{"formula": "PH₃ adsorption complex on clean Ru(0001)", "case": "intact molecule, surface coverage 0.99 nm^-2", "xc": "RPBE", "remark": "the same calculation in r2SCAN+rVV10 missed its lab check; at best metastable, as a reacted form is lower in r2SCAN+rVV10", "adsorption energy (negative if bound) [eV]": -1.10}
{"formula": "dicobalt hexacarbonyl tert-butylacetylene adsorbed on amorphous Al2O3 with 7.2 OH per nm²", "case": "intact molecule, surface coverage 0.45 nm^-2", "xc": "RPBE-D3//r2SCAN+rVV10", "remark": "not checked against measurements; one small patch, and a learned potential made the glass; the surface is metastable, as it has a lower form", "adsorption energy (negative if bound) [eV]": -1.06}
{"formula": "hydroxylated monoclinic ZrO₂(1̄11) (4.5 bridging OH per nm²) with adsorbed MoCl₅", "case": "intact molecule, surface coverage 0.75 nm^-2", "xc": "r2SCAN+rVV10", "remark": "not checked against measurements; a bond of the surface opens", "adsorption energy (negative if bound) [eV]": -3.28}
{"formula": "CpH adsorbed on bare Mo(110)", "case": "coverage 0.89 per nm², intact", "xc": "rev-vdW-DF2", "remark": "the same calculation in r2SCAN+rVV10 missed its lab check", "adsorption energy (negative if bound) [eV]": -2.53}
{"formula": "SiH3(NMe2) adsorbed on amorphous SiO2 with 4.1 OH per nm²", "case": "intact molecule, surface coverage 0.69 nm^-2", "xc": "CCSD(T)-corrected RPA+rSE//r2SCAN+rVV10", "remark": "not checked against measurements; one small patch, and a learned potential made the glass; the surface is metastable, as it has a lower form", "adsorption energy (negative if bound) [eV]": -0.75}
{"formula": "Si₂H₆ surface species on a NbSi₂(101̄2) slab with silicon termination", "xc": "r2SCAN+rVV10//rev-vdW-DF2", "remark": "the same calculation in rev-vdW-DF2 missed its lab check; some starts fell apart, so it may be short-lived", "adsorption energy (negative if bound) [eV]": -1.00, "formation energy (against SiH4(g) and H2(g)) [eV]": -0.88}
{"formula": "atomic N adsorbed on bare β-Si₃N₄(0001)", "case": "0.67 adsorbates per nm²", "xc": "rev-vdW-DF2//r2SCAN+rVV10", "remark": "not checked against measurements; the surface is metastable, as it has a lower form", "adsorption energy (negative if bound) [eV]": -4.08, "adsorption energy (against half a free N2 molecule) [eV]": 1.08}
{"formula": "Hf(OEt)4 adsorbed on Si0.5Ge0.5(100)-(2×1), with one H on each dimer atom", "case": "coverage 0.41 per nm², intact", "xc": "HSE06-D3//r2SCAN+rVV10", "remark": "not checked against measurements; one random arrangement of the alloy; counts from the monomer, though the vapour can be largely dimers; at best metastable, as a reacted form is lower in r2SCAN+rVV10", "adsorption energy (negative if bound) [eV]": -0.82}
{"formula": "SiMe3Cl adsorbed on Si(111), with one Cl on each top Si atom", "case": "intact molecule, surface coverage 0.87 nm^-2", "xc": "RPBE-D3//r2SCAN+rVV10", "remark": "not checked against measurements", "adsorption energy (negative if bound) [eV]": -0.30}
{"formula": "RuO4 adsorbed on chlorinated monoclinic HfO2(-111), with 2.3 terminal Cl and 6.9 bridging Cl per nm²", "case": "coverage 0.76 per nm², intact", "xc": "r2SCAN+rVV10", "remark": "not checked against measurements", "adsorption energy (negative if bound) [eV]": -0.38}
{"formula": "SiI₃N(C(CH₃)(NCH₃))(CH₃) adsorbate on Co–Si-terminated CoSi(100)", "xc": "RPBE//rev-vdW-DF2", "remark": "the same calculation in rev-vdW-DF2 missed its lab check; a lower, chelated state may have been missed; some starts fell apart, so it may be short-lived", "adsorption energy (negative if bound) [eV]": 0.46, "formation energy (against CH4(g), NH3(g), SiH4(g), HI(g) and H2(g)) [eV]": 3.77}
{"formula": "RuO₄/hydroxylated anatase TiO₂(001), terminal OH density 4.7 nm⁻²", "case": "intact molecule, surface coverage 0.78 nm^-2", "xc": "RPBE-D3//r2SCAN+rVV10", "remark": "not checked against measurements; the real surface's reconstruction is left out", "adsorption energy (negative if bound) [eV]": -0.55}
{"formula": "Co(0001) with adsorbed N(CH₃)₃", "xc": "rev-vdW-DF2", "remark": "this method missed its lab check", "adsorption energy (negative if bound) [eV]": -1.01, "formation energy (against CH4(g), NH3(g) and H2(g)) [eV]": 1.61}
{"formula": "ZrCp(NMe2)3 adsorbed on bare W(110)", "case": "intact molecule, surface coverage 0.88 nm^-2", "xc": "r2SCAN+rVV10", "remark": "this method missed its lab check", "adsorption energy (negative if bound) [eV]": -3.86}
{"formula": "C2H4 adsorbed on N-terminated ε-TaN(10-11)", "xc": "optB88-vdW//rev-vdW-DF2", "remark": "the same calculation in rev-vdW-DF2 missed its lab check", "adsorption energy (negative if bound) [eV]": -2.05, "formation energy (against CH4(g) and H2(g)) [eV]": 0.26}
{"formula": "AlH₃(N(CH₃)₃) on Rh(111)", "xc": "r2SCAN+rVV10//rev-vdW-DF2", "remark": "the same calculation in rev-vdW-DF2 missed its lab check; the slab's lower magnetic state isn't used", "adsorption energy (negative if bound) [eV]": -4.65, "formation energy (against Al(s), CH4(g), NH3(g) and H2(g)) [eV]": -1.72}
{"formula": "H₂S adsorbed on NH₂/NH₃-terminated AlN(0001), 3 NH₂ and 1 NH₃ per 4 top Al atoms", "case": "intact molecule, surface coverage 1.00 nm^-2", "xc": "RPBE-D3//r2SCAN+rVV10", "remark": "not checked against measurements; the slab has an unscreened polarization field", "adsorption energy (negative if bound) [eV]": -0.28}
{"formula": "CF₂ on C-type (bixbyite) Y₂O₃(111) after fluorination to 3.1 bridging F per square nanometre", "case": "intact molecule, surface coverage 0.52 nm^-2", "xc": "HSE06-D3//r2SCAN+rVV10", "remark": "not checked against measurements; at best metastable, as a reacted form is lower in r2SCAN+rVV10", "adsorption energy (negative if bound) [eV]": -2.25}
{"formula": "hexafluoroacetylacetone (enol) adsorbed on amorphous InGaZnO4 with 6.9 OH per nm²", "case": "intact molecule, surface coverage 0.86 nm^-2", "xc": "HSE06-D3//r2SCAN+rVV10", "remark": "not checked against measurements; one small patch, and a learned potential made the glass; the surface is metastable, as it has a lower form; at best metastable, as a reacted form is lower in r2SCAN+rVV10; a bond of the surface opens", "adsorption energy (negative if bound) [eV]": -1.24}
{"formula": "SiBr₄/TiN(100), clean surface", "case": "intact molecule, surface coverage 0.86 nm^-2", "xc": "rev-vdW-DF2", "remark": "the same calculation in r2SCAN+rVV10 missed its lab check; partly dissociated, with a bond stretched by over 18%; at best metastable, as a reacted form is lower in r2SCAN+rVV10", "adsorption energy (negative if bound) [eV]": -2.47}
{"formula": "adsorbed AlH(CH₃)Cl on Al/Co-terminated CoAl(110)", "xc": "RPBE//rev-vdW-DF2", "remark": "the same calculation in rev-vdW-DF2 missed its lab check; some starts fell apart, so it may be short-lived", "adsorption energy (negative if bound) [eV]": -1.96, "formation energy (against Al(s), CH4(g), HCl(g) and H2(g)) [eV]": -1.95}
{"formula": "SiCl₃I bound to the silicon-terminated (101̄1) face of hexagonal-phase MoSi₂", "xc": "rev-vdW-DF2", "remark": "this method missed its lab check", "adsorption energy (negative if bound) [eV]": -0.54, "formation energy (against HCl(g), SiH4(g), HI(g) and H2(g)) [eV]": -3.54}
{"formula": "Hf(OMe)4 adsorbed on bare monoclinic WO3(001)", "case": "intact molecule, surface coverage 0.92 nm^-2", "xc": "rev-vdW-DF2//r2SCAN+rVV10", "remark": "not checked against measurements; partly dissociated, with a bond stretched by over 18%; counts from the monomer, though the vapour can be largely dimers", "adsorption energy (negative if bound) [eV]": -2.00}
{"formula": "O2 adsorbed on a free sheet of graphene", "case": "coverage 0.77 per nm², intact", "xc": "rev-vdW-DF2//r2SCAN+rVV10", "remark": "not checked against measurements", "adsorption energy (negative if bound) [eV]": -0.11}